Computed values

Formula & Space group & Functional & E_f [eV atom⁻¹] & measured \\
\hline
AgBiW₂O₈ (silver bismuth tungstate) & I4̄ & r2SCAN & -1.9 & - \\
Co₃PdPt₄ & Cmmm & r2SCAN & -0.1 & - \\
Ta₂Ni₄Zn₃ & P3̄m1 & r2SCAN & -0.2 & - \\
LiIn₃Cl₄ & Pmn2₁ & r2SCAN+rVV10 & -1.2 & - \\
Co₅MnO₁₂ & C2/m & r2SCAN+U+rVV10 & -1.0 & - \\
Y₂ZnGa₃ & P3m1 & r2SCAN & -0.7 & - \\
TiF₄ (titanium tetrafluoride) & C2/c & r2SCAN+rVV10 & -3.6 & TiF4 (Pnma): formation enthalpy -1649 kJ/mol (298 K, fluorine bomb calorimetry) \\
Ag₃S₂ & Fdd2 & r2SCAN & 0.0 & - \\
C₁₁H₁₉N₃O₆ & P1̄ & r2SCAN+rVV10 & -0.5 & - \\
C₁₁H₁₆Cl₃N₅Pd & P1̄ & r2SCAN+rVV10 & -0.2 & - \\
La₆HfO₁₂ & R3̄ & r2SCAN & -3.5 & - \\
HfMnAl₅ & P4/mmm & r2SCAN & -0.3 & - \\
Co₅NiPt₄ & Pmmm & r2SCAN & -0.1 & - \\
Pu₃NH₅ & C2/c & r2SCAN & -0.8 & - \\
Mg₃TiRh₄ & R3̄m & r2SCAN & -0.7 & - \\
Ca9Sn3N2 & P-3m1 & r2SCAN & -0.9 & - \\
Li₆WO₆ & R3̄ & r2SCAN & -2.3 & - \\
weberite-type Ag₂ZnFeF₇ & - & r2SCAN+U & -2.1 & - \\
CuAsSe₂ & Pnma & r2SCAN+rVV10 & -0.1 & CuAsSe2 (phase not stated): formation enthalpy -73.8 kJ/mol (298 K, EMF) \\
LaNiIn & Pnma & r2SCAN & -0.5 & - \\
La₂MgPd₄Ge₃ & P4̄m2 & r2SCAN & -0.9 & - \\
Mg₂Pd₃O₈ & C2/m & r2SCAN & -1.2 & - \\
CsCO & I4/mmm & r2SCAN & -0.9 & - \\
Ti₂WFe & P4/mmm & r2SCAN & 0.0 & - \\